Calculations on HfCoGe2 (P4/nmm) (+3% biaxial strain in the (110) plane) with r²SCAN (remark: without LO-TO splitting) yield a top optical phonon of 308 cm-1. Calculations on Ta₂NbSi (Ama2, orthorhombic) (-0.5% equibiaxial strain in (010)) with r2SCAN+rVV10 yield a density of states within about 0.2 eV of the Fermi level of 1.042 states/eV per atom, an energy relative to the unstrained cell of 0.876 meV/atom and a mean in-plane stress, positive in tension of -1.600 GPa. Calculations on HfNbSi₂C₄ (P3m1, trigonal) (-2.25% (0001) biaxial strain, out-of-plane dimension fixed) with HSE06 yield a lowest optical phonon at the zone centre (negative if imaginary) of 31.93 cm⁻¹. With PBEsol, we obtain for Y₄Se₃S₃ (Pmc2₁, orthorhombic) (in the La₄Se₃S₃ lattice) (remark: without LO-TO splitting) a top optical phonon of 267 cm-1. Calculations on LaTiRh₂Zn (I4̄m2, tetragonal) with r²SCAN yield a density of states within about 0.2 eV of the Fermi level of 0.617 states/eV per atom. With HSE06, we obtain for RuSi2 (I4/mcm) (remark: without LO-TO splitting) a top optical phonon of 443 cm-1. Calculations on La3CaAu (Pm-3m) (on the lattice of Sr3CaAu) with vdW-DF-cx yield a density of states within about 0.2 eV of the Fermi level of 2.542 states/eV per atom. Calculations on CaMn2Bi2 (P-3m1) with HISS (remark: not the ground state) yield a volume of 29.7 Å³/atom.